Computed values

CoIrCl6, sheet, +2.25% biaxial strain in its plane by PET-OMAD-S (machine-learned potential) -> energy difference ΔE with respect to the unstrained lattice 7.193 meV atom⁻¹, mean normal membrane stress (tension positive) 1.325 N/m
tetragonal barium titanium tin oxide (Ba2TiSnO6) in P4/mmm, tetragonal, +3% isotropic strain within the (001) plane by MACE-MPA-0+D3(BJ) (machine-learned potential) -> energy difference ΔE with respect to the unstrained lattice 20.78 meV atom⁻¹, mean in-plane stress σ∥ (positive = tensile) 7.668 GPa
KNaNiF4 in Fmm2, +2% biaxial strain in the (110) plane by PET-OMat-S+D3(BJ) (machine-learned potential) -> energy difference ΔE with respect to the unstrained lattice 3.181 meV atom⁻¹, mean in-plane stress σ∥ (positive = tensile) 1.730 GPa
rhombohedral Fe-Co compound Fe2Co in R32, rhombohedral, -2.25% (0001) biaxial strain, out-of-plane dimension fixed by PET-MAD-S 1.6 (machine-learned potential) -> energy difference ΔE with respect to the unstrained lattice 22.17 meV atom⁻¹, mean in-plane stress σ∥ (positive = tensile) -16.90 GPa
Ba2YGaS5 in Cmc21, -1.5% biaxial strain in the (010) plane, other dimensions held by MACE-MPA-0+D3(BJ) (machine-learned potential) -> energy difference ΔE with respect to the unstrained lattice 4.248 meV atom⁻¹, mean in-plane stress σ∥ (positive = tensile) -1.796 GPa
rhombohedral gallium indium oxide (GaInO3) in R3c, rhombohedral, +3% isotropic strain within the (0001) plane by PBE (remark: doubtful) -> energy difference ΔE with respect to the unstrained lattice 21.64 meV atom⁻¹
tetragonal copper indium gallium selenide (Cu2InGaSe4) in I-4, tetragonal, +0.75% isotropic strain within the (110) plane by PBE -> energy difference ΔE with respect to the unstrained lattice 0.781 meV atom⁻¹, mean in-plane stress σ∥ (positive = tensile) 0.772 GPa
hexagonal Hf-Cd compound HfCd2 in P6_3/mmc, hexagonal, +2% (0001) biaxial strain, out-of-plane dimension fixed by PET-MAD-S 1.6 (machine-learned potential) -> energy difference ΔE with respect to the unstrained lattice 12.15 meV atom⁻¹, mean in-plane stress σ∥ (positive = tensile) 4.513 GPa
alpha-Ga, -2.4% isotropic strain within the (001) plane by SevenNet-0 (machine-learned potential) (remark: doubtful: it relaxed to a cell whose proportions differ from the given one's by over 8%) -> energy difference ΔE with respect to the unstrained lattice 2.782 meV atom⁻¹, mean in-plane stress σ∥ (positive = tensile) -0.917 GPa
β-GaAlO3, uniaxial strain ε = +1.6% along [100] by PBEsol -> energy difference ΔE with respect to the unstrained lattice 1.305 meV atom⁻¹, uniaxial stress σ (positive in tension) 2.566 GPa
CuPt-ordered InGaAs2 in R3m, -1% biaxial strain in the (0001) plane by PBEsol -> energy difference ΔE with respect to the unstrained lattice 2.163 meV atom⁻¹, mean in-plane stress σ∥ (positive = tensile) -1.326 GPa
rhombohedral Ge3Si2 in R3m, rhombohedral, -1.5% isotropic strain within the (100) plane by GFN1-xTB (tight binding) -> energy difference ΔE with respect to the unstrained lattice 5.045 meV atom⁻¹, mean in-plane stress σ∥ (positive = tensile) -2.350 GPa
tetragonal Co-Ni-Cu compound CoNi2Cu in P4mm, tetragonal, -2% isotropic strain within the (001) plane by EAM (force field) -> energy difference ΔE with respect to the unstrained lattice 5.957 meV atom⁻¹, mean in-plane stress σ∥ (positive = tensile) -4.468 GPa
tetragonal strontium calcium fluoride (SrCa2F6) in I4/mmm, tetragonal, +1% isotropic strain within the (001) plane by PET-MAD-S 1.6 (machine-learned potential) -> energy difference ΔE with respect to the unstrained lattice 1.483 meV atom⁻¹, mean in-plane stress σ∥ (positive = tensile) 1.637 GPa
tetragonal BaFe2As2, uniaxial strain ε = +0.8% along [001] by PET-OMat-S (machine-learned potential) -> energy difference ΔE with respect to the unstrained lattice 0.212 meV atom⁻¹, uniaxial stress σ (positive in tension) 0.403 GPa
orthorhombic Fe-Pt-Pd-Ni compound Fe4PtPdNi2 in Pmm2, orthorhombic, -1.5% isotropic strain within the (100) plane by EAM (force field) -> energy difference ΔE with respect to the unstrained lattice 2.031 meV atom⁻¹, mean in-plane stress σ∥ (positive = tensile) -1.925 GPa
trigonal W2SSe3 in P3m1, trigonal, +1.5% isotropic strain within the (0001) plane by GFN1-xTB (tight binding) -> energy difference ΔE with respect to the unstrained lattice 5.293 meV atom⁻¹, mean in-plane stress σ∥ (positive = tensile) 3.007 GPa
triclinic Si3GeN4SeO in P1, triclinic, -0.75% isotropic strain within the (100) plane by r2SCAN -> energy difference ΔE with respect to the unstrained lattice 1.715 meV atom⁻¹, mean in-plane stress σ∥ (positive = tensile) -2.787 GPa
rhombohedral GaB4N3P2 in R3m, rhombohedral, +1% isotropic strain within the (0001) plane by PET-OMAD-S (machine-learned potential) -> energy difference ΔE with respect to the unstrained lattice 2.412 meV atom⁻¹, mean in-plane stress σ∥ (positive = tensile) 4.216 GPa
wurtzite SiGe in P6_3mc, hexagonal, uniaxially strained by +2.4% along [11-20], zero transverse strain by BLYP -> energy difference ΔE with respect to the unstrained lattice 5.507 meV atom⁻¹, uniaxial stress σ (positive in tension) 3.117 GPa
monoclinic hafnium zirconium selenide (HfZrSe4) in Pc, monoclinic, -1% isotropic strain within the (010) plane by PET-OMat-S (machine-learned potential) -> energy difference ΔE with respect to the unstrained lattice 1.921 meV atom⁻¹, mean in-plane stress σ∥ (positive = tensile) -1.325 GPa
orthorhombic In3PSb2 in Imm2, orthorhombic, uniaxial strain ε = +1.5% along [100] by MACE-MPA-0 (machine-learned potential) -> energy difference ΔE with respect to the unstrained lattice 1.238 meV atom⁻¹, uniaxial stress σ (positive in tension) 0.808 GPa
orthorhombic titanium nickel gallium boride (Ti3Ni3Ga2B) in Amm2, orthorhombic, -1% isotropic strain within the (001) plane by SevenNet-l3i5 (machine-learned potential) (remark: doubtful: it relaxed to a cell whose proportions differ from the given one's by over 8%) -> energy difference ΔE with respect to the unstrained lattice 1.219 meV atom⁻¹, mean in-plane stress σ∥ (positive = tensile) -1.478 GPa
beta-SnSe, uniaxially strained by +1.6% along [001], zero transverse strain by rev-vdW-DF2 -> energy difference ΔE with respect to the unstrained lattice 1.542 meV atom⁻¹, uniaxial stress σ (positive in tension) 1.179 GPa